ZrLaSbO<sub>6</sub> (space group P312, trigonal)
functional: r2SCAN+rVV10
net magnetic moment μ: 0.00 μ_B/atom

Ag8Cd16Al7HfO32 (space group I-42m)
functional: r²SCAN
mean atomic volume: 14.6 A^3/atom

Th3Ni4Ge4 (space group Immm)
functional: r²SCAN
crystal density: 9.94 g/cm³
E<sub>compound</sub> − E<sub>competing</sub> phases: -10 meV atom⁻¹
cohesive energy of the solid: 5.51 eV atom⁻¹
Fermi-level density of states: 0.63 per eV per atom

GaNb<sub>4</sub>B (space group P4/mcc, tetragonal)
functional: GGA-PBEsol
crystal density: 8.31 g/cm³
E<sub>compound</sub> − E<sub>competing</sub> phases: 26 meV atom⁻¹
Fermi-level density of states: 0.66 per eV per atom